The ligand transfer F* + Hacac → acac* + HF, which hands acac to a top Sn atom (originally bonded to 5 O and 1 F) on rutile SnO2(110) fluorinated to a coverage of 9.3 F atoms/nm² (1.29 nm² cell) was studied in rev-vdW-DF2//r²SCAN+rVV10 (remark: not checked against measurements; its electronic state is in doubt; sensitive to the slab's thickness; the product has a lower form), where its energy of reaction between the separated reactants and the separated products equals 0.22 eV.